DFT results

When CaY2SnO6 (R3, no. 146) is calculated with r2SCAN+SOC, the r2SCAN gap with the coupling is 4.26 eV. We ran r2SCAN+SOC on Sr2CaPN (P4/mmm, no. 123) and found that its r2SCAN gap with the coupling is 0.66 eV. We ran r2SCAN+SOC on C8H7N3O4 (P-1) and found that its r2SCAN gap with the coupling is 2.19 eV. When BaAl4Te7 (Pmn21) is calculated with r2SCAN+SOC, the r2SCAN gap with the coupling is 1.71 eV. We ran r2SCAN+SOC on Fr3HI2 (P-3m1, no. 164) and found that its r2SCAN gap with the coupling is 3.10 eV. We ran r2SCAN+SOC on Fr4AuBr3 (Cmmm, no. 65) and found that its r2SCAN gap with the coupling is 3.35 eV. We ran r2SCAN+SOC on Rb2Hg2TeO6 (C2/m) and found that its r2SCAN gap with the coupling is 0.98 eV. When pinchite (Hg5O4Cl2) is calculated with r2SCAN+SOC, the r2SCAN gap with the coupling is 0.57 eV. When C17H13BrN4O2S (P-1, no. 2) is calculated with r2SCAN+SOC, the r2SCAN gap with the coupling is 2.78 eV. When C20H22Mo2N2O8 (P-1, no. 2) is calculated with r2SCAN+SOC, the r2SCAN gap with the coupling is 0.67 eV. We ran r2SCAN+SOC on Rb6AlAs3 (P21/m, no. 11) and found that its r2SCAN gap with the coupling is 0.71 eV. When C4H5N3 (C2/c, no. 15) is calculated with r2SCAN+SOC, the r2SCAN gap with the coupling is 2.89 eV. We ran r2SCAN+SOC on Rb4ClF3 (Cmmm, no. 65) and found that its r2SCAN gap with the coupling is 5.85 eV. We ran r2SCAN+SOC on KCaPO4 (Pnma, no. 62) and found that its r2SCAN gap with the coupling is 6.14 eV. We ran r2SCAN+SOC on MgIn2S4 (P4122, no. 91) and found that its r2SCAN gap with the coupling is 1.59 eV. When C19H11N3 (P-1, no. 2) is calculated with r2SCAN+SOC, the r2SCAN gap with the coupling is 1.89 eV.